DFT results

At the r2SCAN+rVV10 level, Mg2Ga2Sb2TeSe (space group Pm) shows a net spin moment of 0.00 μB/atom.

According to hybrid DFT (HSE06), LuY(BO3)2 (space group R-3) (wavelength: 589) has a HSE06 refractive index at 589 nm of 1.75 and a birefringence Δn (λ = 589 nm, HSE06 bands) of 0.051.